| Crystal | System | Method | Remark | Electron Schottky barrier height with polarization pointing away from the interface [eV] | Conduction-band offset from the electrode Fermi level (P toward the interface) [eV] | Hole Schottky barrier height with polarization pointing away from the interface [eV] | Hole injection barrier at the electrode to which the polarization points [eV] |
|---|---|---|---|---|---|---|---|
| a shorted capacitor of polar (Pca21) Hf0.5Zr0.5O2 (001) between W(110) electrodes | 8 cation planes thick, ordered alloy, bcc W strained to fit the film, abrupt single-domain model, polarization counted from cubic fluorite, with 1 O added for each outermost cation at its top interface, polarized toward the top interface | PBEsol with a finer k-mesh on r2SCAN+rVV10 geometries | the same calculation in HSE06 missed its lab check | 1.29 | 1.22 | 2.74 | 2.81 |